| formula | symmetry | case | functional | remark | result |
|---|---|---|---|---|---|
| K3PbSe3 | C2/m | - | WC | doubtful | harmonic average of the effective mass of holes over crystal directions 0.486 m₀ |
| Cu2ZnSiS2Se2 | Fmm2 | at 2 GPa | DFT-r2SCAN | - | atomic volume 19 Å3/atom |
| Ge2Sn | I-4m2 | - | DFT-r2SCAN | - | ρ 5.458 g/cm3; ⟨dNN⟩ 2.572 Å; unit-cell edge length a 4.226 Å; unit cell dimension c 17.98 Å; average distance from the Sn site to its 4 nearest neighbors 2.630 Å |
| Ca2HgNP | P4/mmm | - | DFT-HSE06 | without LO-TO splitting | highest Γ-point phonon frequency 587 cm⁻¹ |
| TlVF6 | R-3m | - | DFT-r2SCAN | - | atomic volume 15 Å3/atom |
| HfZrPtSe6 | P3m1 | - | optB88-vdW | doubtful: the gap is so narrow that the bands may be crossed or inverted | calculated minimum vertical band gap 0.777 eV |
| TaTi3Au2 | Amm2 | - | r²SCAN+D3(BJ)-ATM+SOC | - | formation enthalpy -0.3 eV/atom |
| trigonal barium disilicide | - | -2.4% uniaxial strain along [11-20], other dimensions held | MACE-MPA-0 (machine-learned potential) | - | strain energy Es 4.011 meV per atom; σ (uniaxial, tension positive) -2.205 GPa |
| Ga2Al4P3Sb3 | P-4m2 | - | r²SCAN+D4 | - | atomic volume 24 Å3/atom |
| LiSrCuCl6 | P312 | - | DFT-HSE06 | - | formation enthalpy -1.4 eV/atom |
| Ca3CuSn2 | P4/mmm | - | DFT-r2SCAN | - | calculated bandgap energy 0.0 eV |
| Ca4Pd4LiZn | C2/m | - | PET-OMat-S (machine-learned potential) | - | atomic volume 22 Å3/atom |
| Hf2TiN2 | R-3m | +1.12% shear strain between [0001] and [1-100] | DFT-r2SCAN | - | strain energy Es 0.670 meV per atom; τ 1.445 GPa |
| NbNi2Cu | I4/mmm | - | DFT-PBEsol | - | c13 185.2 GPa; c33 288.4 GPa; c44 106.9 GPa; Drude ħω_p (rms average over x, y and z) 2.932 eV; intraband plasma frequency ωp (E ∥ ab) 3.167 eV; Drude plasma frequency for light polarized along c 2.395 eV |
| HfZrS4 | P-3m1 | 1 + 1 superlattice | PET-OMat-S+D3(BJ) (machine-learned potential) | - | isotropic average of the lattice thermal conductivity tensor at 300 K 9.292 W/(m K); lattice thermal conductivity κ⊥ (normal to c) at 300 K 13.21 W/(m K); c-axis κ_lat at 300 K 1.452 W/(m K); isotropic average of the lattice thermal conductivity tensor at 300 K in the absence of isotopic disorder 9.425 W/(m K) |
| MgCd3Zn3S7 | R3m | - | PET-OMat-S (machine-learned potential) | - | atomic volume 23 Å3/atom |
| RbOsF6 | R-3m | - | DFT-PBEsol | - | c44 4.53 GPa; largest single-site spin moment (m_max) 1.587 μ_B; Poisson's ratio (Voigt–Reuss–Hill average) 0.303; longitudinal sound speed in the polycrystalline material 2.189 km/s; vt (polycrystal) 1.163 km/s; Debye temperature ΘD from the average sound velocity 150.7 K |
| MoVN | P3m1 | on the lattice of TiVN | r²SCAN+SOC | - | density of states within about 0.2 eV of the Fermi energy 0.743 states/eV per atom; average vF 4.815 10⁵ m/s |
| Zr2VRh | P4/mmm | on the lattice of Ta2VRh | DFT-HSE06 | - | density of states within about 0.2 eV of the Fermi energy 0.802 states/eV per atom; average vF 4.173 10⁵ m/s |
| CaLaS2 | R-3m | on the lattice of CaYS2 | DFT-r2SCAN | - | calculated bandgap energy 0.0 eV |
| La2CrMoO8 | C2 | +2% uniaxial strain along [001] | PBEsol+DMFT | - | long-time d-shell moment in the paramagnet (maximum over sites) 1.844 μ_B; maximum instantaneous local moment of a d shell 2.237 μ_B |
| Ta5Ni | C2/m | - | PET-OMat-S (machine-learned potential) | - | formation enthalpy 0.0 eV/atom |
| Hf3CB2 | I4/mmm | - | DFT-PBEsol | - | atomic volume 13 Å3/atom |
| SrPtH2 | R-3m | - | DFT-PBEsol | - | incompressibility 45 GPa |
| CoNi5 | P4/mmm | - | DFT-r2SCAN | without LO-TO splitting | highest Γ-point phonon frequency 296 cm⁻¹ |
| Mg5Si | P-62m | - | PET-MAD-S 1.6 (machine-learned potential) | - | lowest zone-center optical phonon frequency (negative if imaginary) 131.8 cm⁻¹ |
| NbW7 | P4/mmm | - | DFT (LDA) | - | calculated bandgap energy 0.0 eV |
| Hg4Zn2S3Se3 | P3m1 | -0.75% biaxial strain in the (0001) plane | Stillinger-Weber (force field) | - | atomic volume 25 Å3/atom |
| BaTiNb2O8 | P-3m1 | - | DFT-r2SCAN | - | atomic volume 17 Å3/atom |
| TaIr | P4/mmm | +1.5% uniaxial strain along [100], other dimensions held | DFT-r2SCAN | - | lowest zone-center optical phonon frequency (negative if imaginary) 118.4 cm⁻¹ |
| MoRuIrO6 | P3m1 | -0.5% biaxial strain in the (0001) plane | DFT (LDA) | - | net spin moment 0.2 μ_B/atom |
| ZrPt2Se5Te | Cm | - | GW (G0W0@r²SCAN) | - | calculated bandgap energy 1.1 eV |